Calculations on the reaction [C2H3O2]* + Mo(cht)(CO)3 → [C2H3O2]Mo(cht)(CO)2* + CO (Mo(cht)(CO)3 = tricarbonyl(cycloheptatriene)molybdenum) at a full inhibitor layer of acetic acid (bound by AcOH + OH* → C2H3O2* + H2O; 3.4 per nm²), less one molecule per cell, on amorphous SiO2 with 4.1 OH per 100 Å² of surface (in-plane cell area 1.45 nm², pressure of the gas 10 Pa) with transition-state theory on optB88-vdW//r2SCAN+rVV10 (remark: not checked against measurements; an unconfirmed saddle; one patch of a glass that a learned potential made; the slab has a lower form; with estimated vibrations) yield an Arrhenius activation energy referenced to the adsorbed state at 250 °C of 1.65 eV, a decadic logarithm of the rate coefficient in s⁻¹ for reaction out of the adsorbed state at 250 °C of -2.8, a log10 of the rate constant of the reverse reaction in s⁻¹ at 250 °C of 9.3 and a decadic logarithm of the reaction probability per incident molecule at 250 °C of -12.2.
With transition-state theory on optB88-vdW//r2SCAN+rVV10, we obtain for the reaction N-H* + MoCl5 → N-MoCl4* + HCl at a full inhibitor layer of benzoic acid (bound by PhCOOH + NH2* → C7H5O2* + NH3; 4.3 per nm²) on amorphous Si3N4 with surface densities of 4.3 NH2 and 4.3 NH per nm² (in-plane cell area 1.16 nm², pressure of the gas 10 Pa) (remark: not checked against measurements; a higher saddle may lie on the way; an unconfirmed saddle; its edge-sharing tetrahedra may be unusually reactive; one patch of a glass that a learned potential made; the slab has a lower form; with estimated vibrations) an Arrhenius activation energy referenced to the adsorbed state at 400 °C of 2.58 eV, a decadic logarithm of the rate coefficient in s⁻¹ for reaction out of the adsorbed state at 400 °C of -8.6 and a decadic logarithm of the reaction probability per incident molecule at 400 °C of -20.1.
With transition-state theory on rev-vdW-DF2//r2SCAN+rVV10, we obtain for the reaction MoOF4 → MoOF3* + F* at a full inhibitor layer of acetylacetone (enol) (bound by Hacac → C5H7O2* + ½ H2; 3.4 per nm²) on clean TiN(100) surface (in-plane cell area 1.78 nm², pressure of the gas 10 Pa) (remark: not checked against measurements; each molecule is taken to wait as the bound ion; its electronic state is in doubt; the adsorbed precursor is ionized, so this holds only at about one per cell; with estimated vibrations) an Arrhenius activation energy referenced to the adsorbed state at 400 °C of 1.76 eV, a decadic logarithm of the rate coefficient in s⁻¹ for reaction out of the adsorbed state at 400 °C of -2.4 and a log10 of forward reaction events per site per second at 400 °C, disregarding the reverse reaction of -4.5.
With transition-state theory on HSE06-D3(BJ)//r2SCAN+rVV10, we obtain for the reaction O-H* + MoCl5 → O-MoCl4* + HCl at a full inhibitor layer of aniline (bound by aniline + OH* → C6H6N* + H2O; 4.2 per nm²), less one molecule per cell, on amorphous HfO2 with 6.7 OH per 100 Å² of surface (in-plane cell area 1.19 nm², pressure of the gas 10 Pa) (remark: not checked against measurements; one patch of a glass that a learned potential made; with estimated vibrations) an Arrhenius activation energy referenced to the adsorbed state at 400 °C of 0.74 eV, a decadic logarithm of the rate coefficient in s⁻¹ for reaction out of the adsorbed state at 400 °C of 8.0 and a decadic logarithm of the reaction probability per incident molecule at 400 °C of 0.0.